crystal	case	functional	remark	result
adsorbate-free W(110) surface	ordered monolayer of the carboxylic acid C12H24O2 (R-COOH → RCOO* + ½ H2, R = undecyl), grafting density 3.54 molecules/nm², 1 per simulation cell	BEEF-vdW on rev-vdW-DF2 geometries	this kind of calculation missed its lab check; such changes were mostly too negative; a carboxylate has bent over, and binds through its carbon too	work function change upon coating -0.95 eV
adsorbate-free Mo(110) surface	ordered monolayer of the phosphonic acid C11H25O4P (R-PO(OH)2 → RPO3H* + ½ H2, R = 11-hydroxyundecyl), grafting density 3.58 molecules/nm², 1 per simulation cell	rev-vdW-DF2	this kind of calculation missed its lab check; such changes were mostly too negative	work function change upon coating -2.49 eV
bare monoclinic HfO2(001)	ordered monolayer of the alcohol C12H26O (R-OH → RO* + H*, R = dodecyl, H* on a surface anion), 3.79 molecules per nm², 1 per cell	BEEF-vdW on rev-vdW-DF2 geometries	this kind of calculation missed its lab check; such changes were mostly too negative	coating-induced vacuum level shift without band bending -1.48 eV
bare Cu(111)	ordered monolayer of the carboxylic acid C19H38O2 (R-COOH → RCOO* + ½ H2, R = octadecyl), 4.55 molecules per nm², 1 per cell	BEEF-vdW on rev-vdW-DF2 geometries	this kind of calculation missed its lab check; such changes were mostly too negative	work function change upon coating -0.96 eV
bare α-Al2O3(0001)	ordered monolayer of the sulfonic acid C4H10O3S (R-SO3H → RSO3* + H*, R = butyl, H* on a surface anion), 2.56 molecules per nm², 1 per cell	BEEF-vdW on rev-vdW-DF2 geometries	this kind of calculation missed its lab check; such changes were mostly too negative	coating-induced vacuum level shift without band bending 0.18 eV
adsorbate-free Co(0001) surface	ordered monolayer of the carboxylic acid C7H6O2 (R-COOH → RCOO* + ½ H2, R = phenyl), grafting density 4.76 molecules/nm², 2 per simulation cell	rev-vdW-DF2	this kind of calculation missed its lab check; such changes were mostly too negative	work function change upon coating -1.79 eV
pristine (100) face of TiN	ordered monolayer of the thiol C11H24OS (R-SH → RS* + ½ H2, R = 11-hydroxyundecyl), grafting density 3.2 molecules/nm², 2 per simulation cell	BEEF-vdW on rev-vdW-DF2 geometries	this kind of calculation missed its lab check; such changes were mostly too negative	work function change upon coating 1.12 eV